{"compound": "PtSnSe4", "space_group": "P2/m", "system": "sheet, 2-layer-thick film", "method": "PBE+D3(BJ)", "EA [eV]": 4.63}
{"compound": "CdNaSb (010)", "space_group": "Pnma", "system": "7.1-Å-thick slab", "method": "PBEsol", "EA [eV]": 3.71}
{"compound": "SnGeSeTe (11-20)", "space_group": "R3m", "system": "19.1-Å-thick slab", "method": "PBE", "EA [eV]": 4.12}
{"compound": "zinc telluride (ZnTe)", "space_group": "F-43m", "system": "(110) face, 10.9-Å-thick slab", "observed": "ZnTe (zincblende, F-43m): electron affinity 3.53 eV", "method": "r2SCAN+D4", "EA [eV]": 3.20}
{"compound": "PbSiCS", "space_group": "R3m", "system": "sheet, 2 layers", "method": "r2SCAN", "remark": "doubtful", "EA [eV]": 3.72}
{"compound": "InGaS3", "space_group": "Cc", "system": "(010) surface, 10.0 Å film", "method": "HSE06@PBE", "EA [eV]": 4.76}
{"compound": "chromium orthovanadate-III (110)", "system": "9.3-Å-thick slab", "method": "PBE", "EA [eV]": 4.73}
{"compound": "Zn2PI", "space_group": "R3m", "system": "sheet, 2-layer-thick film", "method": "r2SCAN+D3(BJ)", "remark": "doubtful", "EA [eV]": 2.57}